Simulation summary

According to vdW-DF-cx, a neutral Zn vacancy (next to 2 Rh and 10 Zn) in RhZn7 (Fm-3m) (32-atom cell) has an average DOS within approximately ±0.4 eV of the Fermi level of 0.355 states/eV per atom.
At the GGA-PBEsol level, a neutral Ca vacancy in Ra2CaPtO6 (Fm-3m) (40-atom cell) shows an average DOS within approximately ±0.4 eV of the Fermi level of 0.673 states/eV per atom.
At the optB88-vdW level, Sb replacing Mg in orthorhombic MgO4V2 (Imma) (1 out of 4) shows an average DOS within approximately ±0.4 eV of the Fermi level of 0.403 states/eV per atom, a spin polarization near the Fermi level of 95.41 %, a net magnetic moment of the simulation cell (spin only) of 17 Bohr magnetons and a maximum spin magnetic moment on a single atom of 2.118 Bohr magnetons.
According to GGA-PBEsol, As substituting for Si in BaRh4Si4 (I4/m) (1 in 12) has an average DOS within approximately ±0.4 eV of the Fermi level of 0.334 states/eV per atom.
According to DFT-LDA, Se substituting for Te in Zr3Te2 (I4/mmm) (1 in 10) has an average DOS within approximately ±0.4 eV of the Fermi level of 0.741 states/eV per atom.
According to HSE, Ni replacing Pt (site 1 of 3) in monoclinic Pt3Si (C2/m) (1 out of 24) has an average DOS within approximately ±0.4 eV of the Fermi level of 0.209 states/eV per atom.
According to GGA-PBEsol, a neutral Ru vacancy defect (next to 4 Al and 4 Nb) in tetragonal Al3Nb2Ru6Ti (I4/mmm) (calculated in a cell of 24 atoms) has an average DOS within approximately ±0.4 eV of the Fermi level of 0.418 states/eV per atom.
According to r²SCAN+rVV10, perovskite potassium trifluoroferrate(II) has an average DOS within approximately ±0.4 eV of the Fermi level of 0.640 states/eV per atom, a spin polarization near the Fermi level of -100 % and a maximum spin magnetic moment on a single atom of 3.591 Bohr magnetons. Experiment gives it an ordered moment of 4.4 μB (perovskite, for Fe, neutron diffraction).